DFT (PBEsol) run on tetragonal Hf4CN2 (I-4m2, tetragonal) finished: heat of formation = -1.4 eV/atom